First-principles data

Cl6 La1 Rb3 (R-3c) by hybrid DFT (HSE06) -> energy of formation -2.32 eV per atom
BaSrTe4 (I422) by r2SCAN+rVV10 -> energy of formation -1.38 eV per atom